We ran MACE-MPA-0 (machine-learned potential) on InB3P2As2 (space group Amm2) and found that its volume is 16.0 Å³ per atom.
We ran GGA-PBEsol on LiZrBi (space group P4/nmm) (remark: without LO-TO splitting) and found that its highest optical phonon frequency at Γ is 298 cm^-1.
We ran HSE06+D3 on ZnAsS3 (space group C2/m) ((001) in-plane biaxial strain of +1.5%) and found that its computed energy band gap is 2.60 eV.
When orthorhombic CuGeO3 is calculated with LDA+U (remark: not the ground state), the highest spin magnetic moment among all atomic sites is 0.727 μB.